First-principles data

BiInCs2Br4Cl2 in I4/mmm was studied in PET-OMat-S (machine-learned potential) (remark: doubtful: the cell and its end members may not have kept one structure), where its mixing energy relative to Cs2InBiCl6 and Cs2InBiBr6 in the Fm-3m structure equals 0.720 meV/atom.
Cs2InBiBrCl5 in I4mm was studied in PBE+SOC (remark: doubtful: it includes the strain energy of another functional's geometry), where its mixing energy relative to Cs2InBiCl6 and Cs2InBiBr6 in the Fm-3m structure equals 0.600 meV/atom.